Within HSE06, a film with its surfaces parallel to the (11-20) planes of Ge3C (parent-cubic {110} orientation, thickness of about 7 Å, with replacement of the outermost germanium by tin) is found to have a computed band gap of 0.0 eV.
Al2Cr2V3 (R-3m) was studied in r2SCAN (remark: doubtful), where its computed band gap equals 0.0 eV.
AgCo2Ru(11-20) (P3m1) (3.9 Å slab) was studied in HSE06, where its computed band gap equals 0.0 eV.
Within HSE12s, the (010) surface of Y5HfN6 (C2/m) (15.2 Å film) is found to have a computed band gap of 0.0 eV.
NiMoNb2Ti2 (P4mm) was studied in HSE06, where its computed band gap equals 0.0 eV.
Within r2SCAN, K2SCl6(1 1 0) (C2/m) (11.1 Å slab) is found to have a computed band gap of 2.4 eV.
Within HSE06, Ag2Pt3 (I4/mmm) is found to have a computed band gap of 0.0 eV.
Within vdW-DF-C09, AuV4SiC2(11-20) (P-6m2) (5.8 Å slab) is found to have a computed band gap of 0.0 eV.
Within HSEsol, γ′-trinickel aluminide(3 1 1) (Pm-3m) (5.3 Å slab) is found to have a computed band gap of 0.0 eV. Experiment gives bulk Ni3Al (Cu3Au type, Pm-3m) a band gap of 0 eV (a metal, no gap).
TaNi6Cu5 (P2/m) was studied in PBEsol, where its computed band gap equals 0.0 eV.
Within rev-vdW-DF2, Pt3TiS3Te3Se2 (Cm) is found to have a computed band gap of 0.0 eV.
Within PBEsol, Zn6AuPd3Ni2 (I4mm) is found to have a computed band gap of 0.0 eV.
Within HSE06, MnCaOS(1 0 0) (Cmc2_1) (5.6 Å slab) (remark: not the ground state) is found to have a computed band gap of 2.2 eV.
aragonite calcium carbonate(0 0 1) (Pnma) (15.9 Å slab) was studied in r2SCAN, where its computed band gap equals 4.8 eV.
InAlSc4N6 (Cmmm) was studied in evGW0@r2SCAN, where its computed band gap equals 1.4 eV.
Within HSE06, Fe4RuZr5(1 1 0) (P4/mmm) (6.7 Å slab) is found to have a computed band gap of 0.0 eV.